compound	space group	system	functional	remark	result
m-hafnium oxide	-	Fe atom occupying a Hf lattice site (Fe_{Hf}), charge 0, spin 2, about C1 symmetry, nucleus: O with 1 Fe at 2.06 Å and 3 Hf at 2.17 to 2.42 Å, 2.06 Å from the atom with the most spin	DD-PBE0 on HSE06 geometries	the ground state is unsure	isotropic hyperfine interaction with the oxygen-17 nucleus -4.88 MHz; ¹⁷O dipolar hyperfine coupling T (A∥ = a_iso + 2T) 1.43 MHz; CQ(¹⁷O) -4.06 MHz; net spin within the atom's Voronoi cell 0.007 electrons
molybdenum (Mo)	Im-3m, cubic	freestanding 1.04-nm-diameter nanowire oriented along the [110] direction, 24 atoms per repeat, 300 K, current along the wire, by projection on atomic spheres	r2SCAN	magnetic here, unlike the bulk, perhaps spuriously	proportion of the total ballistic conductance G_bal on atoms with reduced coordination 81.0 %